First-principles data

We ran HSE06 on Zr₄NbZn₃ in P4/mmm and found that its E_form is -0.2 eV per atom.

When FeCoSi in Pnma is calculated with PBEsol, the electronic DOS in a window of about ±0.4 eV centered on the Fermi energy is 1.122 states/eV per atom, the spin polarisation in the vicinity of the Fermi level is -29.28 % and the maximum local spin moment is 1.512 μB.

We ran r²SCAN+SOC on the (11-20) surface of V3Mo2 in R-3m (8.5 Å film) and found that its electronic DOS in a window of about ±0.2 eV centered on the Fermi energy is 1.051 states/eV per atom.

When SrMgPd₂Ga(100) in I-4m2 (6.3 Å thin film) is calculated with r2SCAN, the surface energy is 1.0 J/m^2.

We ran HSE06 on Zr₆PtPd(100) in I4/mmm (9.3 Å thin film) (remark: doubtful: it includes the strain energy of another functional's geometry) and found that its surface energy is 1.6 J/m^2.

We ran HSE06 on TiCr₆P₄ in P-6m2 and found that its electronic DOS in a window of about ±0.4 eV centered on the Fermi energy is 0.553 states/eV per atom.

We ran PET-OMAD-S (machine-learned potential) on La2YSb2 in P4/mbm and found that its E_form is -1.0 eV per atom.

We ran SevenNet-0+D3(BJ) (machine-learned potential) on neutral Hᵢ in lithium hexafluorohafnate in P-31m (vs. pure elements, 27 atoms/cell) (remark: doubtful: the cell's symmetry or starting geometry may have kept it from a lower structure) and found that its formation energy E_f is 2.4 eV.